Calculated properties

Q: What does G0W0@HSE06 with spin-orbit coupling give for AgIn3As2S2 [#115]?
A: The inversion energy by G0W0 (negative if inverted) is 0.91 eV and the margin of the class by G0W0 is 0.91 eV.

Q: What does G0W0@HSE06 with spin-orbit coupling give for AgHg2BSe4 [#82]?
A: The inversion energy by G0W0 (negative if inverted) is 0.85 eV and the margin of the class by G0W0 is 0.85 eV.